Calculated properties

Crystal; Symmetry; Functional; Remark; Energy required to release solid arsenic [eV per As atom]
LiBaAs; No. 187; r2SCAN+rVV10; the crystal is unstable; 3.44
AcAs; No. 225; r2SCAN+rVV10; -; 3.56